Simulation summary

| Compound | Case | Method | Remark | Result |
|---|---|---|---|---|
| the aqueous reaction H2O2 + GeHF2(GeH3) → H2O + GeHF2(OGeH3) | undissociated molecules at 1 mol/L in pure water, no explicit solvent | PBE0-D3(BJ)/SMD//B3LYP-D4 | checked against only a few measurements | Gibbs free energy of reaction at 25 °C -351.6 kJ/mol |
| reaction HF + Si(OH)3(SnH3) → SiF(OH)3 + SnH4 in aqueous solution | in pure water, 1 M undissociated molecules, continuum solvation only | PBE0-D3(BJ)/SMD//B3LYP-D4 | checked against only a few measurements; the continuum hydrates HF too weakly | Gibbs free energy of reaction at 25 °C -124.8 kJ/mol |
| the aqueous reaction H3PO4 + SiH2(GeH3)2 → P(O)(OH)2(OSiH2GeH3) + GeH4 | undissociated molecules at 1 mol/L in pure water, no explicit solvent | DLPNO-CCSD(T)/CBS//B3LYP-D4 plus ωB97M-V/SMD solvation | checked against only a few measurements | Gibbs free energy of reaction at 25 °C -52.4 kJ/mol |
| reaction H2O + GeH2(GeH3)2 → GeH4 + GeH2(OH)(GeH3) in aqueous solution | in pure water, 1 M undissociated molecules, continuum solvation only | PBE0-D3(BJ)/SMD//B3LYP-D4 | checked against only a few measurements | Gibbs free energy of reaction at 25 °C 20.3 kJ/mol |
| reaction HF + Si(OH)3(GeH3) → SiF(OH)3 + GeH4 in aqueous solution | in pure water, 1 M undissociated molecules, continuum solvation only | LC-ωPBE-D3(BJ)/SMD//B3LYP-D4 | checked against only a few measurements; the continuum hydrates HF too weakly | Gibbs free energy of reaction at 25 °C -136.2 kJ/mol |
| the aqueous reaction H3PO4 + [In(OH)3(NH2)]⁻ → NH3 + [P(O)(OH)2(OIn(OH)3)]⁻ | undissociated molecules at 1 mol/L in pure water, no explicit solvent | DLPNO-CCSD(T)/CBS//B3LYP-D4 plus ωB97M-V/SMD solvation | checked against only a few measurements | Gibbs free energy of reaction at 25 °C -110.9 kJ/mol |
| reaction Cl2 + GeH2(GeH3)2 → GeH2Cl(GeH3) + GeH3Cl in aqueous solution | in pure water, 1 M undissociated molecules, continuum solvation only | ωB97M-V/C-PCM//B3LYP-D4 | checked against only a few measurements | Gibbs free energy of reaction at 25 °C -291.6 kJ/mol |
| the aqueous reaction CH3COOH + SiF2(OH)(OSiH3) → SiF2(OH)(OC(O)(CH3)) + SiH3(OH) | undissociated molecules at 1 mol/L in pure water, no explicit solvent | ωB97M-V/C-PCM//B3LYP-D4 | checked against only a few measurements | Gibbs free energy of reaction at 25 °C 35.4 kJ/mol |
| reaction HCl + Si(OH)4 → H2O + SiCl(OH)3 in aqueous solution | in pure water, 1 M undissociated molecules, continuum solvation only | r2SCAN-D4/SMD//B3LYP-D4 | checked against only a few measurements | Gibbs free energy of reaction at 25 °C 9.4 kJ/mol |
| reaction S(O)2(OH)(OOH) + SiH2(GeH3)2 → H2SO4 + SiH2(GeH3)(OGeH3) in aqueous solution | in pure water, 1 M undissociated molecules, continuum solvation only | r2SCAN-D4/SMD//B3LYP-D4 | checked against only a few measurements | Gibbs free energy of reaction at 25 °C -422.1 kJ/mol |
| the aqueous reaction H2O2 + SiH(OH)3 → H2O + Si(OH)4 | undissociated molecules at 1 mol/L in pure water, no explicit solvent | LC-ωPBE-D3(BJ)/SMD//B3LYP-D4 | checked against only a few measurements | Gibbs free energy of reaction at 25 °C -446.7 kJ/mol |
| reaction of Si(OH)3(OP(O)(OH)2) with HF in water to yield H3PO4 and SiF(OH)3 | in pure water, 1 M undissociated molecules, continuum solvation only | LC-ωPBE-D3(BJ)/SMD//B3LYP-D4 | checked against only a few measurements; the continuum hydrates HF too weakly | Gibbs free energy of reaction at 25 °C -38.6 kJ/mol |
| reaction H2O + SiH2(OH)(OSiH3) → SiH2(OH)2 + SiH3(OH) in aqueous solution | in pure water, 1 M undissociated molecules, continuum solvation only | ωB97M-V/C-PCM//B3LYP-D4 | checked against only a few measurements | Gibbs free energy of reaction at 25 °C 5.8 kJ/mol |
| reaction SiF3(OSiH3) + H2O2 → SiF3(OOH) + SiH3(OH) in aqueous solution | in pure water, 1 M undissociated molecules, continuum solvation only | r2SCAN-D4/SMD//B3LYP-D4 | checked against only a few measurements | Gibbs free energy of reaction at 25 °C 39.1 kJ/mol |
| reaction HF + SiF2(NHSiH3)2 → SiF3(NHSiH3) + SiH3(NH2) in aqueous solution | in pure water, 1 M undissociated molecules, continuum solvation only | ωB97M-V/SMD//B3LYP-D4 | checked against only a few measurements; the continuum hydrates HF too weakly | Gibbs free energy of reaction at 25 °C -54.6 kJ/mol; reaction energy (electronic, no ZPE or thermal corrections) -46.4 kJ/mol |
| reaction Cl2 + Ge(OH)2(GeH3)2 → GeH3Cl + GeCl(OH)2(GeH3) in aqueous solution | in pure water, 1 M undissociated molecules, continuum solvation only | ωB97M-V/C-PCM//B3LYP-D4 | checked against only a few measurements | Gibbs free energy of reaction at 25 °C -313.2 kJ/mol |
| the aqueous reaction Si(OH)3(NHCH3) + HF → CH3(NH2) + SiF(OH)3 | undissociated molecules at 1 mol/L in pure water, no explicit solvent | r2SCAN-D4/SMD//B3LYP-D4 | checked against only a few measurements; the continuum hydrates HF too weakly | Gibbs free energy of reaction at 25 °C -90.6 kJ/mol |
| reaction H2O + SiH(OH)2(NHSiH3) → SiH3(NH2) + SiH(OH)3 in aqueous solution | in pure water, 1 M undissociated molecules, continuum solvation only | LC-ωPBE-D3(BJ)/SMD//B3LYP-D4 | checked against only a few measurements | Gibbs free energy of reaction at 25 °C -34.2 kJ/mol |
| the aqueous reaction HF + Si(OH)2(NH2)(NHSiH3) → SiH3(NH2) + SiF(OH)2(NH2) | undissociated molecules at 1 mol/L in pure water, no explicit solvent | r2SCAN-D4/SMD//B3LYP-D4 | checked against only a few measurements; the continuum hydrates HF too weakly | Gibbs free energy of reaction at 25 °C -81.1 kJ/mol |
| aqueous reaction H2SO4 + Al(OH)2(OAl(OH)2(H2O))(H2O) → S(O)2(OH)(OAl(OH)2(H2O)) + Al(OH)3(H2O) | in pure water, 1 M undissociated molecules, continuum solvation only | PBE0-D3(BJ)/SMD//B3LYP-D4 | checked against only a few measurements | Gibbs free energy of reaction at 25 °C -14.7 kJ/mol |
| the aqueous reaction HOOCCOOH + Zn(OH)(OGa(OH)2(H2O))(H2O)2 → Ga(OH)2(OC(O)(C(O)(OH)))(H2O) + Zn(OH)2(H2O)2 | undissociated molecules at 1 mol/L in pure water, no explicit solvent | PBE0-D3(BJ)/SMD//B3LYP-D4 | checked against only a few measurements | Gibbs free energy of reaction at 25 °C 43.6 kJ/mol |
| reaction between HCl and Y(OH)2(OY(OH)2(H2O))(H2O) in water yielding YCl(OH)2(H2O) and Y(OH)3(H2O) | in pure water, 1 M undissociated molecules, continuum solvation only | LC-ωPBE-D3(BJ)/SMD//B3LYP-D4 | checked against only a few measurements | Gibbs free energy of reaction at 25 °C -38.3 kJ/mol |
| reaction of SiF3(OB(OH)2) with HF in water to yield SiF4 and B(OH)3 | in pure water, 1 M undissociated molecules, continuum solvation only | DLPNO-CCSD(T)/CBS//B3LYP-D4 plus ωB97M-V/SMD solvation | ωB97M-V favors borates' fluorination far too much, to judge by measurements; the continuum hydrates HF too weakly | Gibbs free energy of reaction at 25 °C -27.9 kJ/mol |
| reaction of Ti(OH)3(OHf(OH)3) with H2O2 in water to yield Hf(OH)3(OOH) and Ti(OH)4 | in pure water, 1 M undissociated molecules, continuum solvation only | LC-ωPBE-D3(BJ)/SMD//B3LYP-D4 | checked against only a few measurements | Gibbs free energy of reaction at 25 °C 16.6 kJ/mol |
| formation of [B(OH)2(OOH)2]⁻ and H2O from [B(OH)3(OOH)]⁻ and H2O2 in aqueous solution | in pure water, 1 M undissociated molecules, continuum solvation only | PBE0-D3(BJ)/SMD//B3LYP-D4 | checked against only a few measurements | Gibbs free energy of reaction at 25 °C -8.7 kJ/mol |
| reaction H2O + GeF(OH)2(SiH3) → GeF(OH)3 + SiH4 in aqueous solution | in pure water, 1 M undissociated molecules, continuum solvation only | DLPNO-CCSD(T)/CBS//B3LYP-D4 plus ωB97M-V/SMD solvation | checked against only a few measurements | Gibbs free energy of reaction at 25 °C -18.7 kJ/mol |
| reaction HCl + Ga(OH)2(PH2)(H2O) → PH3 + GaCl(OH)2(H2O) in aqueous solution | in pure water, 1 M undissociated molecules, continuum solvation only | ωB97M-V/C-PCM//B3LYP-D4 | checked against only a few measurements | Gibbs free energy of reaction at 25 °C -82.6 kJ/mol |
| reaction HF + Si(OH)(OSiH3)(NHSiH3)2 → SiH3(OH) + SiF(OH)(NHSiH3)2 in aqueous solution | in pure water, 1 M undissociated molecules, continuum solvation only | r2SCAN-D4/SMD//B3LYP-D4 | checked against only a few measurements; the continuum hydrates HF too weakly | Gibbs free energy of reaction at 25 °C -33.0 kJ/mol |
| reaction NH2OH + SiF(OH)2(OSiH3) → SiF(OH)2(ONH2) + SiH3(OH) in aqueous solution | in pure water, 1 M undissociated molecules, continuum solvation only | r2SCAN-D4/SMD//B3LYP-D4 | checked against only a few measurements | Gibbs free energy of reaction at 25 °C 17.4 kJ/mol |
| reaction H3PO4 + InCl2(SbH2)(H2O) → P(O)(OH)2(OInCl2(H2O)) + SbH3 in aqueous solution | in pure water, 1 M undissociated molecules, continuum solvation only | DLPNO-CCSD(T)/CBS//B3LYP-D4 plus ωB97M-V/SMD solvation | checked against only a few measurements | Gibbs free energy of reaction at 25 °C 24.3 kJ/mol |
| the aqueous reaction H3PO4 + Ge(OH)3(NHGe(OH)3) → P(O)(OH)2(OGe(OH)3) + Ge(OH)3(NH2) | undissociated molecules at 1 mol/L in pure water, no explicit solvent | LC-ωPBE-D3(BJ)/SMD//B3LYP-D4 | checked against only a few measurements | Gibbs free energy of reaction at 25 °C -14.2 kJ/mol |
| the aqueous reaction NH2OH + Mo(O)2(OH)(OMo(O)2(OH)) → Mo(O)2(OH)(ONH2) + Mo(O)2(OH)2 | undissociated molecules at 1 mol/L in pure water, no explicit solvent | DLPNO-CCSD(T)/CBS//B3LYP-D4 plus ωB97M-V/SMD solvation | checked against only a few measurements | Gibbs free energy of reaction at 25 °C -16.1 kJ/mol |